Computed values

When the (100) surface of BiSbTe3 (C2/m) is calculated with r²SCAN+rVV10, the surface energy per unit area is 0.2 J/m2.

We ran r²SCAN+rVV10 on Li2ThP2 (P-3m1) and found that its V/N is 21 Å³/atom.

When LiWAs (F-43m) is calculated with r²SCAN+rVV10, the D_calc is 8.94 g/cm3, the E_compound − E_competing phases is 737 meV atom⁻¹, the cohesive energy Ec is 4.03 eV/atom and the DOS at EF is 0.75 per eV per atom.

We ran Boltzmann equation in PET-MAD, on a structure that the potential relaxed and DFT didn't on rubidium disilicate (I4_1/a) (temperature: 300) and found that its average κL at room temperature (MLIP, BTE) is 0.90 W m-1 K-1, its κph at room temperature along the most thermally conductive direction, from the BTE using a machine learning potential (MLP) is 0.98 W m-1 K-1, its lattice thermal conductivity along the least conductive direction at room temperature (BTE, machine-learned potential) is 0.72 W m-1 K-1, its κL,max/κL,min at room temperature (MLIP, BTE) is 1.36, its orientation-averaged phonon thermal conductivity at room temperature excluding phonon-isotope scattering (BTE with MLIP force constants) is 0.92 W m-1 K-1 and its mean frequency-normalised phonon linewidth at room temperature from MLIP-based Boltzmann transport is 2.68 %.